Calculated properties

With DD-PBE0 on HSE06 geometries, we obtain for the Y_Zr–Nb_Zr pair in m-ZrO₂ (charge -1, spin 1/2, about C1 symmetry) a spin population summed over all Nb atoms of 0.75 electrons, a spin population summed over all O atoms of 0.20 electrons, a spin population summed over all Y atoms of 0.00 electrons and a spin population summed over all Zr atoms of 0.06 electrons.